{"formula": "hydroxylated rutile SnO2(110), with 4.7 terminal OH and 4.7 bridging OH per nm², after adsorbing 1.6 HCl per nm²", "case": "1.29 nm² cell", "xc": "r²SCAN+rVV10", "remark": "sensitive to the slab's thickness", "mean net atomic charge (Bader) before modification, surface Sn that gains 1 added Cl neighbours [e]": 2.60, "q_Sn from Bader analysis, averaged over surface Sn with 1 bonded added Cl, after modification [e]": 2.54, "average initial length of the Sn–O back bonds left unbroken by the modification, for surface Sn atoms that bond to 1 added Cl [Å]": 2.078, "mean d(Sn–O) of intact back bonds, post-modification, surface Sn with 1 added Cl [Å]": 2.063}
{"formula": "hydrogen interstitial near the heterointerface of an amorphous HfO2 film on amorphous InGaZn4O7", "case": "0.7 Å into the amorphous HfO2 from interface 2, bonded to 1 O at charge +1, bonded to 1 In + 1 Zn at charge -1", "xc": "DFT-HSE06", "remark": "one site in one model; one charge is only metastable; its depth differs with its charge; this method missed its lab check; includes rebonding", "1D configuration coordinate offset ΔQ, charge states +1/-1 [amu^½ Å]": 10.4}
{"formula": "N interstitial at the asymmetric 70° (10 -6 -4 1)/(8 -6 -2 -9) grain boundary in hcp Ru", "case": "site ranked 92 of 130 from the most stable by a learned potential, 0.99 solute atoms per nm²", "xc": "LAK + Landauer transport", "remark": "the same calculation in r2SCAN missed its lab check on pure metals' clean boundaries", "added area-specific resistance vs. the undoped boundary [fΩ m²]": 0.090, "specific resistance [fΩ m²]": 0.855, "mean electron reflectance with the (10 -6 -4 1) grain as the incident side [%]": 54.7, "mean electron reflectance with the (8 -6 -2 -9) grain as the incident side [%]": 60.2, "ballistic Landauer conductance per unit area [×10¹⁵ S/m²]": 0.6720}
{"formula": "cadmium telluride (CdTe)", "case": "H interstitial, in its lowest form at each charge", "xc": "DFT-HSE06", "remark": "not checked against measurements", "E_f(strained) − E_f(unstrained) for q = -1 at EF = E_VBM, hydrostatic ΔV/V0 = -1.5% [meV]": -2, "E_f(strained) − E_f(unstrained) for q = -1 at EF = E_VBM, hydrostatic ΔV/V0 = +1.5% [meV]": -4, "strain-induced change in formation energy of the defect in charge state -1 with the Fermi level at the valence band maximum, most favourable orientation, (001) biaxial strain of -2% [meV]": -67, "strain-induced change in formation energy of the defect in charge state -1 with the Fermi level at the valence band maximum, most favourable orientation, (001) biaxial strain of +2% [meV]": -98, "E_form(ε = -1%) − E_form(ε = 0), uniaxial σ ∥ [110], q = -1, EF = EV, lowest-energy orientation [meV]": -58, "E_form(ε = +1%) − E_form(ε = 0), uniaxial σ ∥ [110], q = -1, EF = EV, lowest-energy orientation [meV]": -35}
{"formula": "Y-doped wurtzite Al0.83Sc0.17N with Y on 12.5% of cation sites", "case": "stress-free, one quasi-random Al34Sc8Y6N48 cell, uniform polarization reversal through the layered hexagonal structure", "xc": "DFT (LDA)", "remark": "the same calculation in r2SCAN+rVV10 missed its lab check; real films switch at far lower fields", "Ec (intrinsic, max. path slope, forward) [MV/cm]": 13.8, "Ec (intrinsic, max. path slope, backward) [MV/cm]": 15.4}
{"formula": "fluorinated anatase TiO2(101), with 10.3 F per nm²", "case": "reaction Ti(acac)3* + F* + Sn(acac)2(g) → Ti(acac)4* + SnF(acac)(g) at a top Ti atom (originally bonded to 4 O and 2 F), 1.16 nm² cell", "xc": "RPBE//r²SCAN+rVV10", "remark": "not checked against measurements; a state may be metastable; crowded by its periodic images", "reaction energy ΔE for taking up the ligand [eV]": 0.43}
{"formula": "zincblende GeSi", "case": "Ta-on-Ge substitution", "xc": "DFT-r2SCAN", "remark": "the spin is unsure", "no. of unpaired electrons for defect charge +1": 0.0, "no. of unpaired electrons for defect charge 0": 1, "no. of unpaired electrons for defect charge -1": 2, "Ta site-projected magnetic moment inside the PAW augmentation sphere, defect charge 0 [μB]": 0.55, "Ta site-projected magnetic moment inside the PAW augmentation sphere, defect charge -1 [μB]": 0.96}
{"formula": "amorphous In-Ga oxide (In:Ga = 1:1)", "case": "O atom (bonded to 3 Ga; 3.03 Å from the defect) at an O vacancy (charge +2; the missing O was bonded to 1 In and 2 Ga; nearest metals Ga at 1.7 Å, Ga at 1.8 Å, In at 2.1 Å, Ga at 3.0 Å and Ga at 3.2 Å)", "xc": "DFT-r2SCAN", "remark": "such values missed their lab check; a learned potential made the glass", "nuclear quadrupole coupling constant C_Q of ¹⁷O [MHz]": 5.67, "EFG asymmetry parameter η": 0.34}
{"formula": "amorphous In-Ga-Zn oxide (In:Ga:Zn = 1:2:1)", "case": "O atom (bonded to 1 In, 1 Ga and 1 Zn at 1.84 to 2.10 Å), defect-free, quenched sample 3", "xc": "HSE06 on r²SCAN geometries", "remark": "such values missed their lab check; a learned potential made the glass", "nuclear quadrupole coupling constant C_Q of ¹⁷O [MHz]": 5.67}
{"formula": "bare Si(100) slab with p(2×2) dimer buckling", "case": "S atom (bonded to O and 2 Cl) of intact adsorbed SOCl2, coverage 0.85 per nm²", "xc": "r²SCAN on r²SCAN+rVV10 geometries", "remark": "at best metastable, as a reacted form is lower; a bond of the surface opens; less sure, as electrons probably drifted into a level that the hole pulls down", "Bader atomic charge q(S) in the core-hole final state, hole charge counted [e]": 0.57, "Bader electrons gained by the adsorbate upon core-hole creation (overestimates the charge transfer)": 0.90}
{"formula": "reaction Si(CF3)Cl2(g) + e⁻ → SiCl2⁺(g) + CF3(g) + 2e⁻", "xc": "CCSD(T)//ωB97X-D3(BJ)", "remark": "not checked against measurements", "0 K thermochemical threshold energy [eV]": 11.32}
{"formula": "amorphous Al2O3 network", "case": "reaction Al-O + H2S → Al-SH + H-O of one molecule with one Al-O bond, at one 1.82 Å bond picked as typical, with the attacked Al bonded to 5 O, and the leaving O to 3 Al at angles of 118° and 132° to the bond", "xc": "r²SCAN on r²SCAN+rVV10 geometries", "remark": "barely checked against measurements; a learned potential made the glass; other bonds change too; probably about 0.2 eV too low, to judge by coupled cluster on molecules; the search is unsure in glasses with a metal; the attacked bond doesn't fully break; includes a lasting rearrangement of the glass", "relative TS energy ΔETS (w.r.t. the gas-phase reactant and guest-free glass) [eV]": 4.82}